First-principles data

formula, case, functional, Sc-N bond length (bond that breaks during the reaction) [angstrom], Sc–N Mayer BO (bond cleaved in the reaction), H-I bond length (bond that breaks during the reaction) [angstrom], H–I Mayer BO (bond cleaved in the reaction), r(Sc–I) for the bond made in the reaction [angstrom], Mayer bond order (MBO) of the Sc–I bond created during the reaction
reactant complex of the gas-phase protolysis Sc(N(CH3)2)3 + HI → Sc(N(CH3)2)2I + HN(CH3)2, spin-zero state, ωB97X-D3(BJ), 2.03, 0.80, 1.62, 0.95, 2.91, 0.38